DFT results

Compound & Symmetry & Case & Method & Magnetic moment [μ_B/atom] \\
\hline
(11$\bar{2}$0) rhombohedral F$_3$Ni surface & R$\bar{3}$ & 4.8-Å-thick slab & MS0 & 0.25 \\
monoclinic CuNi & C2/m & - & DFT-r2SCAN & 0.19 \\